{"formula": "C14 Co₂Ta", "sg": "P6₃/mmc, #194", "case": "(10-10) slab, film 4.1 angstroms in thickness", "xc": "DFT-PBE", "surface formation energy [J m-2]": 2.78}